Q: What does transition-state theory on rev-vdW-DF2//r²SCAN+rVV10 give for the reaction Ru(tmm)(CO)3 → Ru(tmm)(CO)2* + CO (Ru(tmm)(CO)3 = tricarbonyl(trimethylenemethane)ruthenium) at a full inhibitor layer of acetic acid (bound by AcOH + NH2* → C2H3O2* + NH3; 4.3 per nm²), less one molecule per cell, on amorphous Si3N4 with 4.3 NH2 and 4.3 NH per nm² (1.16 nm² cell, gas at 10 Pa) (remark: not checked against measurements; its edge-sharing tetrahedra may be unusually reactive; one patch of a glass that a learned potential made; the slab has a lower form; with estimated vibrations)?
A: The activation energy for reaction out of the adsorbed state from the Arrhenius equation at 250 °C is 1.71 eV, the common logarithm of the forward reaction rate coefficient (per second, from the adsorbed state) at 250 °C is -3.0, the log10 k_r (reverse reaction, k_r in s⁻¹) at 250 °C is 8.2 and the log10 of the reactive sticking coefficient at 250 °C is -16.4.